Calculated properties

orthorhombic Pd₂RuPtSi₈ (palladium ruthenium platinum silicide) [Pmm2] by r2SCAN -> density of states N(E) averaged over approximately E_F ± 0.4 eV 0.192 states/eV per atom
trigonal In₂NAs [P3m1] by PBEsol -> density of states N(E) averaged over approximately E_F ± 0.4 eV 0.158 states/eV per atom
cubic Ti [Fm3̄m] by PBEsol -> density of states N(E) averaged over approximately E_F ± 0.4 eV 1.631 states/eV per atom
orthorhombic W₃Hf₅Si₆Ge₂ [Pmm2], using the W₃Ti₅Si₆Ge₂ cell parameters by r2SCAN+rVV10 -> density of states N(E) averaged over approximately E_F ± 0.4 eV 0.342 states/eV per atom
trigonal HfTiVN₃ (hafnium titanium vanadium nitride) [P3̄m1], 33% unlike-species pairs, P3̄m1 ordering by r2SCAN -> density of states N(E) averaged over approximately E_F ± 0.4 eV 0.499 states/eV per atom, ΔE relative to the P3m1 configuration -1.241 meV atom⁻¹
orthorhombic La₂Ag₃Au₃Al₄ intermetallic [Amm2] by PBEsol -> density of states N(E) averaged over approximately E_F ± 0.4 eV 0.438 states/eV per atom
monoclinic ordered W₀.₇₅Mo₀.₂₅ [C2/m], chemically ordered, Immm by PW91 -> density of states N(E) averaged over approximately E_F ± 0.4 eV 0.530 states/eV per atom, ΔE relative to the P2/m configuration -2.324 meV atom⁻¹
trigonal AuSbAsI [P3m1], at 2 GPa by PW91 -> density of states N(E) averaged over approximately E_F ± 0.4 eV 0.465 states/eV per atom
trigonal Zr₁₀SiAsSb₆ [P3̄1m], +2% [0001] uniaxial strain by PBE -> density of states N(E) averaged over approximately E_F ± 0.4 eV 0.496 states/eV per atom
hexagonal ordered Ta₀.₅Nb₀.₅N [P6̄2m], shear strain of +1.5% between the [11̄00] and [0001] directions by PBE -> density of states N(E) averaged over approximately E_F ± 0.4 eV 0.088 states/eV per atom, elastic strain energy 1.732 meV atom⁻¹, shear stress σ_s 3.374 GPa
hexagonal CuS by revPBE -> density of states N(E) averaged over approximately E_F ± 0.4 eV 0.328 states/eV per atom
tetragonal FeCu₃Co₄Mn₄Ni₄ [I4mm] by BLYP -> density of states N(E) averaged over approximately E_F ± 0.4 eV 0.946 states/eV per atom, spin polarization around the Fermi energy -4.71 %, maximum spin magnetic moment on a single atom 2.866 μ_B
monoclinic RuCoNi₂Ge₄ (ruthenium cobalt nickel germanide) [Pm], (001) in-plane biaxial strain of +3%, no out-of-plane cell relaxation by optB86b-vdW -> density of states N(E) averaged over approximately E_F ± 0.4 eV 0.485 states/eV per atom
cubic LiV₂O₄ (lithium vanadium oxide) [Fd3̄m], -1.5% [001] uniaxial strain by SCAN -> density of states N(E) averaged over approximately E_F ± 0.4 eV 0.287 states/eV per atom, spin polarization around the Fermi energy 91.50 %, maximum spin magnetic moment on a single atom 1.406 μ_B
tetragonal AuAlS₂ (gold aluminum sulfide) [P4/mmm], -0.5% (010) biaxial strain by LDA -> density of states N(E) averaged over approximately E_F ± 0.4 eV 0.322 states/eV per atom
orthorhombic Co₂Ge (cobalt germanide) [Pnma], (010) in-plane biaxial strain of +2%, no out-of-plane cell relaxation by PBEsol -> density of states N(E) averaged over approximately E_F ± 0.4 eV 1.066 states/eV per atom, spin polarization around the Fermi energy -29.80 %, maximum spin magnetic moment on a single atom 0.731 μ_B, average in-plane stress (σ_xx + σ_yy)/2 (tensile > 0) 8.200 GPa
RuCo2PtSi8 [Pmmm] by LDA -> density of states N(E) averaged over approximately E_F ± 0.4 eV 0.337 states/eV per atom
La2C3 [I-43d], -0.5% uniaxial strain along [111] by PBEsol (remark: doubtful: the cells may differ in a second way, such as a distortion that only some of them made, so their differences needn't come from the stated change) -> density of states N(E) averaged over approximately E_F ± 0.4 eV 0.490 states/eV per atom
monoclinic ordered NbMoSe₂.₅Te₁.₅ [Pm], -0.8% [001] uniaxial strain by PBE+D3(BJ) -> density of states N(E) averaged over approximately E_F ± 0.4 eV 0.426 states/eV per atom, elastic strain energy 0.192 meV atom⁻¹, σ (uniaxial, tension positive) -0.344 GPa
TaNb3V2N6 [P3m1], -0.75% biaxial strain in the (0001) plane by PBEsol -> density of states N(E) averaged over approximately E_F ± 0.4 eV 0.163 states/eV per atom
tetragonal In₅GaBi₆ intermetallic [P4̄m2], -1.5% (100) biaxial strain by PBEsol (remark: doubtful) -> density of states N(E) averaged over approximately E_F ± 0.4 eV 0.285 states/eV per atom, elastic strain energy 2.682 meV atom⁻¹
trigonal Ti₃Ta₅C₄ (titanium tantalum carbide) [P3m1], -2% (0001) biaxial strain by r2SCAN -> density of states N(E) averaged over approximately E_F ± 0.4 eV 0.577 states/eV per atom, elastic strain energy 17.42 meV atom⁻¹, average in-plane stress (σ_xx + σ_yy)/2 (tensile > 0) -10.77 GPa
cubic Co [Fm3̄m] by r2SCAN (remark: doubtful) -> density of states N(E) averaged over approximately E_F ± 0.4 eV 2.116 states/eV per atom
orthorhombic MoReS₂Te₂ [Imm2] by LDA -> density of states N(E) averaged over approximately E_F ± 0.4 eV 0.434 states/eV per atom
orthorhombic ZrNb₂TaSi₈ (zirconium niobium tantalum silicide) [C222], +3.6% (001) biaxial strain by PBE -> density of states N(E) averaged over approximately E_F ± 0.4 eV 0.346 states/eV per atom, elastic strain energy 47.21 meV atom⁻¹, average in-plane stress (σ_xx + σ_yy)/2 (tensile > 0) 12.90 GPa
monoclinic ordered TaW₀.₂₅Mo₀.₇₅N₂ [C2/m], +2.25% (010) biaxial strain by r2SCAN -> density of states N(E) averaged over approximately E_F ± 0.4 eV 0.420 states/eV per atom, average in-plane stress (σ_xx + σ_yy)/2 (tensile > 0) 14.17 GPa
monoclinic Li₄MnCo₃O₈ (lithium manganese cobalt oxide) [C2/m] by PBE (remark: doubtful: the average over energy may be far from the value at the Fermi level itself, and can even change the other way) -> density of states N(E) averaged over approximately E_F ± 0.4 eV 0.261 states/eV per atom, spin polarization around the Fermi energy 5.95 %
VTe₂ (vanadium telluride), sheet by PBE -> density of states N(E) averaged over approximately E_F ± 0.4 eV 0.740 states/eV per atom, spin polarization around the Fermi energy 70.13 %, maximum spin magnetic moment on a single atom 1.590 μ_B
hexagonal TaMo₃S₈ (tantalum molybdenum sulfide) [P6̄m2], (0001) in-plane biaxial strain of +3%, no out-of-plane cell relaxation by PBE+D3(BJ) -> density of states N(E) averaged over approximately E_F ± 0.4 eV 0.181 states/eV per atom, average in-plane stress (σ_xx + σ_yy)/2 (tensile > 0) 7.361 GPa
monoclinic WMo₅N₆ (tungsten molybdenum nitride) [C2/m], shear strain of +3% between the [100] and [010] directions by PBE -> density of states N(E) averaged over approximately E_F ± 0.4 eV 0.487 states/eV per atom, elastic strain energy 7.199 meV atom⁻¹, shear stress σ_s 7.651 GPa
orthorhombic TiV₂NbO₈ (titanium vanadium niobium oxide) [Cmm2] by PBEsol -> density of states N(E) averaged over approximately E_F ± 0.4 eV 0.386 states/eV per atom, spin polarization around the Fermi energy 82.35 %, maximum spin magnetic moment on a single atom 1.056 μ_B
orthorhombic ZrWTi₂O₈ (zirconium tungsten titanium oxide) [Pmmm] by r2SCAN (remark: doubtful) -> density of states N(E) averaged over approximately E_F ± 0.4 eV 0.424 states/eV per atom